Computed values

At the r²SCAN+D4 level, BiGaO3 in Pcca (-1.2% uniaxial strain along [001]) shows a calculated band gap of 2.4 eV. According to DFT (LDA), the Nb-Mo-Ag-Al compound Nb3Mo3AgAl in Pmm2, no. 25 has a calculated band gap of 0.0 eV.